First-principles data

[rev-vdW-DF2] H-covered Si(001)-2×1, band of the rock of BH2 bonded to Ge and Si (mixed with the bend of SiH bonded to three Si; one mode per cell) at the reacting site after the step BH3(g) + H* → BH2* + H2(g) (at a surface Ge atom next to Si), 2.4 nm² cell (remark: the product may have lower forms): ν̃_harm = 581 cm⁻¹